Simulation summary

Within DFT-LDA, Ta$_2$CrWN$_2$ [P4mm, No. 99] is found to have a density of states N(E) averaged over approximately E$_F$ ± 0.4 eV of 0.301 states/eV per atom.
Cr substituting for Ti (site 4 of 5) in Hf$_2$ZrTi$_5$N$_8$ [R3m, No. 160] (20% Cr) was studied in GGA-PBEsol, where its density of states N(E) averaged over approximately E$_F$ ± 0.4 eV equals 0.365 states/eV per atom, its spin polarization ratio near the Fermi energy equals -5.05 %, its net μ$_{spin}$ per cell equals 1.784 Bohr magnetons and its largest local spin magnetic moment μ$_{spin}$ equals 1.842 Bohr magnetons.
MoCo2Cu [I4/mmm] was studied in HSE03, where its density of states N(E) averaged over approximately E$_F$ ± 0.4 eV equals 0.453 states/eV per atom, its Hill-averaged shear modulus G$_H$ equals 105.8 GPa, its Young's modulus E in the Hill approximation equals 279.4 GPa, its ν$_H$ equals 0.320, its longitudinal wave speed c$_L$ in a polycrystal equals 6.327 km/s and its transverse elastic wave velocity in the polycrystal equals 3.254 km/s.
Within rev-vdW-DF2, P substituting for Ge (site 14 of 14) in SnGe7 [Pm] (7.14% P) is found to have a density of states N(E) averaged over approximately E$_F$ ± 0.4 eV of 0.209 states/eV per atom.
Within GGA-PBEsol, Li substituting for Au (5-fold site) in Ba$_2$Au$_3$CuAs$_4$ [C222, No. 21] (1 in 9) is found to have a density of states N(E) averaged over approximately E$_F$ ± 0.4 eV of 0.356 states/eV per atom.
A neutral S vacancy in Rh3InPbS2 [R-3m] (28-atom cell) was studied in r²SCAN, where its density of states N(E) averaged over approximately E$_F$ ± 0.4 eV equals 0.379 states/eV per atom.
Within rev-vdW-DF2, a neutral Al-on-Cu antisite in HfTiCo2Cu2Al2 [P-4m2] (32-atom cell) is found to have a density of states N(E) averaged over approximately E$_F$ ± 0.4 eV of 0.672 states/eV per atom.
Within r²SCAN, KLaTa2O6 [Fm-3m] is found to have a density of states N(E) averaged over approximately E$_F$ ± 0.4 eV of 0.263 states/eV per atom.
Vanadium substituting for Ti in Ti$_2$In$_3$ [P4/m, No. 83] (1 in 12) was studied in r²SCAN, where its density of states N(E) averaged over approximately E$_F$ ± 0.4 eV equals 0.600 states/eV per atom, its spin polarization ratio near the Fermi energy equals 3.18 %, its net μ$_{spin}$ per cell equals 0.337 Bohr magnetons and its largest local spin magnetic moment μ$_{spin}$ equals 2.232 Bohr magnetons.
A neutral Hf-on-Ga antisite in Hf4InGa [P4/mcc] (24-atom cell) was studied in TASK, where its density of states N(E) averaged over approximately E$_F$ ± 0.4 eV equals 0.620 states/eV per atom.
Within r2SCAN+SOC, La$_2$CoGe$_2$ [C2/m, No. 12] is found to have a density of states N(E) averaged over approximately E$_F$ ± 0.4 eV of 0.747 states/eV per atom.
Within DFT-LDA, Sc$_2$C [P$\bar{3}$m1, No. 164] is found to have a density of states N(E) averaged over approximately E$_F$ ± 0.4 eV of 0.873 states/eV per atom.
Mo substituting for Cr in CaCr$_2$B$_6$ [Immm, No. 71] (1 in 6) was studied in MS1, where its density of states N(E) averaged over approximately E$_F$ ± 0.4 eV equals 0.391 states/eV per atom.
Within GGA-PBEsol, Zr substituting for Hf (3-fold site) in Hf$_4$SeS [P$\bar{6}$m2, No. 187] (1 in 16) is found to have a density of states N(E) averaged over approximately E$_F$ ± 0.4 eV of 0.478 states/eV per atom.
Co$_2$Al$_3$ [P$\bar{3}$m1, No. 164] was studied in r²SCAN, where its density of states N(E) averaged over approximately E$_F$ ± 0.4 eV equals 0.715 states/eV per atom.
Within DFT-LDA, RuCuAl$_2$ [Fm$\bar{3}$m, No. 225] is found to have a density of states N(E) averaged over approximately E$_F$ ± 0.4 eV of 0.405 states/eV per atom.
Within HSEsol, YScMn2CSi2 [Cm] is found to have a density of states N(E) averaged over approximately E$_F$ ± 0.4 eV of 0.436 states/eV per atom, a spin polarization ratio near the Fermi energy of 10.76 % and a largest local spin magnetic moment μ$_{spin}$ of 2.628 Bohr magnetons.
Sr$_6$AlGaO$_2$ [Fm$\bar{3}$m, No. 225] was studied in HSE, where its density of states N(E) averaged over approximately E$_F$ ± 0.4 eV equals 0.587 states/eV per atom and its maximum zone-centre phonon frequency ω$_{max}$ of the modelled cell equals 295.0 cm^-1.
Hf$_5$TiN$_6$ [P2/m, No. 10] was studied in HSE, where its density of states N(E) averaged over approximately E$_F$ ± 0.4 eV equals 0.279 states/eV per atom.
Within GGA-PBEsol, the neutral La self-interstitial in BaLa$_8$Ir$_4$ [P$\bar{1}$, No. 2] (26-atom cell) is found to have a density of states N(E) averaged over approximately E$_F$ ± 0.4 eV of 1.023 states/eV per atom.
Zn substituting for Ga in Nb5GaSb2 [C2/c] (1 in 4) was studied in r²SCAN, where its density of states N(E) averaged over approximately E$_F$ ± 0.4 eV equals 0.538 states/eV per atom.
Within rVV10, Cl substituting for S (next to 2 Ta and 1 V) in Ta$_2$MoVS$_8$ [Pmm2, No. 25] (6.25% Cl) is found to have a density of states N(E) averaged over approximately E$_F$ ± 0.4 eV of 0.526 states/eV per atom, a spin polarization ratio near the Fermi energy of -1.90 %, a net μ$_{spin}$ per cell of 0.631 Bohr magnetons and a largest local spin magnetic moment μ$_{spin}$ of 0.382 Bohr magnetons.
V$_{12}$ZnHg$_3$N$_2$ [I4mm, No. 107] was studied in GGA-PBEsol, where its density of states N(E) averaged over approximately E$_F$ ± 0.4 eV equals 0.882 states/eV per atom and its enthalpy of mixing ΔH$_{mix}$ from the P4/mmm end members V$_6$Zn$_2$N and V$_6$Hg$_2$N equals -4.926 meV atom⁻¹.
Lu substituting for Sc (next to 5 As and 1 Te) in Sc4As3Te [Cmmm] (1 in 16) was studied in r2SCAN+SOC, where its density of states N(E) averaged over approximately E$_F$ ± 0.4 eV equals 0.290 states/eV per atom.